Relaxed structures from a DFT study of these cases:
- cleavage on the (001) plane of CuAl2 (I4/mcm); C16 structure
- the (001) surface of CuAl2 (I4/mcm); C16 structure, cut between atomic planes 1.20 Å apart, with Cu outermost on one side and Al on the other

They can include metastable forms, forms that only their symmetry keeps from distorting, and reference structures, such as a clean host or a free molecule. Many lattices were held, and may come from another functional. Learned potentials proposed many of the starting structures, and made any amorphous part.

A slab (28 Al and 14 Cu atoms), relaxed in r2SCAN with the first 8 atoms held:
42
Lattice="5.9857 0 0 0 5.9857 0 0 0 29.3" pbc="T T F"
Cu 0 0 13.46
Cu 2.993 2.993 13.46
Al 3.947 0.955 14.662
Al 0.955 2.038 14.662
Al 5.031 3.947 14.662
Al 2.038 5.031 14.662
Cu 0 0 15.863
Cu 2.993 2.993 15.863
Cu 2.993 2.993 6.422
Al 2.054 0.973 7.555
Al 5.012 2.054 7.555
Al 0.973 3.932 7.555
Al 3.932 5.012 7.555
Cu 0 0 8.562
Cu 2.993 2.993 8.79
Al 3.953 0.936 9.872
Al 0.936 2.033 9.872
Al 5.05 3.953 9.872
Al 2.033 5.05 9.872
Cu 0 0 11.036
Cu 2.993 2.993 11.127
Al 2.022 0.954 12.255
Al 5.031 2.022 12.255
Al 0.954 3.963 12.255
Al 3.963 5.031 12.255
Al 2.022 0.954 17.068
Al 5.031 2.022 17.068
Al 0.954 3.963 17.068
Al 3.963 5.031 17.068
Cu 2.993 2.993 18.196
Cu 0 0 18.287
Al 3.953 0.936 19.451
Al 0.936 2.033 19.451
Al 5.05 3.953 19.451
Al 2.033 5.05 19.451
Cu 2.993 2.993 20.533
Cu 0 0 20.761
Al 2.054 0.973 21.768
Al 5.012 2.054 21.768
Al 0.973 3.932 21.768
Al 3.932 5.012 21.768
Cu 2.993 2.993 22.901

A slab (28 Al and 14 Cu atoms), relaxed in r2SCAN with the first 12 atoms held:
42
Lattice="5.9857 0 0 0 5.9857 0 0 0 28.1" pbc="T T F"
Cu 0 0 12.258
Cu 2.993 2.993 12.258
Al 2.038 0.955 13.46
Al 5.031 2.038 13.46
Al 0.955 3.947 13.46
Al 3.947 5.031 13.46
Cu 0 0 14.662
Cu 2.993 2.993 14.662
Al 3.947 0.955 15.863
Al 0.955 2.038 15.863
Al 5.031 3.947 15.863
Al 2.038 5.031 15.863
Al 3.908 0.915 6.492
Al 0.915 2.078 6.492
Al 5.071 3.908 6.492
Al 2.078 5.071 6.492
Cu 0 0 7.427
Cu 2.993 2.993 7.427
Al 2.049 0.944 8.713
Al 5.041 2.049 8.713
Al 0.944 3.937 8.713
Al 3.937 5.041 8.713
Cu 0 0 9.871
Cu 2.993 2.993 9.871
Al 3.954 0.961 11.082
Al 0.961 2.032 11.082
Al 5.024 3.954 11.082
Al 2.032 5.024 11.082
Cu 0 0 17.019
Cu 2.993 2.993 17.019
Al 2.045 0.948 18.245
Al 5.038 2.045 18.245
Al 0.948 3.94 18.245
Al 3.94 5.038 18.245
Cu 0 0 19.396
Cu 2.993 2.993 19.396
Al 3.977 0.984 20.639
Al 0.984 2.008 20.639
Al 5.001 3.977 20.639
Al 2.008 5.001 20.639
Cu 0 0 21.774
Cu 2.993 2.993 21.774

A slab (28 Al and 14 Cu atoms), relaxed in r2SCAN with the first 10 atoms held:
42
Lattice="5.9857 0 0 0 5.9857 0 0 0 29.3" pbc="T T F"
Al 2.038 0.954 13.46
Al 5.031 2.038 13.46
Al 0.955 3.947 13.46
Al 3.947 5.031 13.46
Cu 0 0 14.662
Cu 2.993 2.993 14.662
Al 3.947 0.954 15.863
Al 0.955 2.038 15.863
Al 5.031 3.947 15.863
Al 2.038 5.031 15.863
Al 0.885 2.086 6.56
Al 5.079 3.877 6.561
Cu 2.977 2.993 7.485
Cu 0.001 5.969 7.485
Al 2.061 0.923 8.707
Al 4.974 1.98 8.669
Al 0.974 3.965 8.692
Al 3.916 5.053 8.707
Cu 2.989 2.989 9.905
Cu 5.982 5.98 9.905
Al 3.938 0.945 11.062
Al 0.945 2.042 11.072
Al 5.036 3.936 11.072
Al 2.044 5.036 11.059
Cu 2.992 2.992 12.29
Cu 0 5.984 12.29
Cu 0 0.001 17.033
Cu 2.992 2.993 17.033
Al 2.044 0.949 18.264
Al 5.036 2.049 18.251
Al 0.945 3.944 18.251
Al 3.938 5.041 18.261
Cu 5.982 0.005 19.419
Cu 2.989 2.997 19.419
Al 3.916 0.932 20.616
Al 0.974 2.02 20.631
Al 2.061 5.062 20.616
Al 4.974 4.005 20.654
Cu 0.001 0.016 21.838
Cu 2.977 2.992 21.838
Al 5.079 2.109 22.763
Al 0.885 3.9 22.763

A slab (28 Al and 14 Cu atoms), relaxed in r2SCAN with the first 12 atoms held:
42
Lattice="5.9857 0 0 0 5.9857 0 0 0 28.1" pbc="T T F"
Cu 0 0 12.258
Cu 2.993 2.993 12.258
Al 2.038 0.955 13.46
Al 5.031 2.038 13.46
Al 0.955 3.947 13.46
Al 3.947 5.031 13.46
Cu 0 0 14.662
Cu 2.993 2.993 14.662
Al 3.947 0.955 15.863
Al 0.955 2.038 15.863
Al 5.031 3.947 15.863
Al 2.038 5.031 15.863
Al 3.917 0.921 6.492
Al 0.923 2.087 6.499
Al 5.072 3.914 6.492
Al 2.091 5.07 6.491
Cu 0.011 0.004 7.429
Cu 3.002 2.994 7.429
Al 2.057 0.947 8.712
Al 5.045 2.058 8.713
Al 0.954 3.941 8.709
Al 3.941 5.039 8.711
Cu 0.002 0.003 9.872
Cu 2.995 2.994 9.879
Al 3.951 0.957 11.088
Al 0.954 2.038 11.089
Al 5.031 3.952 11.088
Al 2.036 5.031 11.089
Cu 2.991 2.99 17.01
Cu 5.983 5.985 17.058
Al 2.037 0.96 18.205
Al 5.025 2.033 18.197
Al 0.954 3.947 18.191
Al 3.945 5.016 18.206
Cu 2.987 2.987 19.419
Cu 5.979 5.983 19.54
Al 1.427 1.517 20.883
Al 4.526 1.494 20.891
Al 1.436 4.474 20.883
Al 4.557 4.451 20.879
Cu 2.985 2.998 21.998
Cu 2.986 5.963 22.075
